First-principles data

RPBE//r²SCAN+rVV10 gives H2O adsorbed on a full inhibitor layer of hexanethiol (bound by HexSH → C6H13S* + ½ H2; 5.7 per nm²) on bare Ru(0001) (1.57 nm² cell) (remark: r2SCAN+rVV10 missed its lab check on layers' densities and losses) a molecular ΔE_ads (negative for binding) of 0.55 eV. ωB97M-V//r²SCAN+rVV10 predicts that bis(ethylcyclopentadienyl)ruthenium adsorbed on a full inhibitor layer of tris(dimethylamino)(methyl)silane (bound by SiMe(NMe2)3 + H* → SiC5H15N2* + C2H7N; 0.7 per nm²) on methylated a-SiO2 (SiOCH model) with 2.8 Si-CH3 and 1.4 OH per nm² (supercell area of 1.45 nm²) (remark: not checked against measurements; one patch of a glass that a learned potential made; the slab may have a lower form) has a molecular ΔE_ads (negative for binding) of -0.81 eV. optB88-vdW//r²SCAN+rVV10 predicts that H2O adsorbed on a full inhibitor layer of acetylacetone (enol) (bound by Hacac → C5H7O2* + ½ H2; 3.3 per nm²) on clean (110) facet of Mo (supercell area of 1.54 nm²) (remark: r2SCAN+rVV10 missed its lab check on layers' densities and losses; includes a rearrangement of the surface; the reference surface relaxed to a lower form) has a molecular ΔE_ads (negative for binding) of -0.22 eV. HSE06-D3(BJ)//r²SCAN+rVV10 predicts that tricarbonyl(trimethylenemethane)ruthenium adsorbed on a full inhibitor layer of (dimethylamino)trimethylsilane (bound by SiMe3(NMe2) + H* → SiC3H9* + C2H7N; 2.5 per nm²) on amorphous HfO2 with 6.7 OH per nm² (1.19 nm² cell) (remark: not checked against measurements; one patch of a glass that a learned potential made) has a molecular ΔE_ads (negative for binding) of -0.77 eV.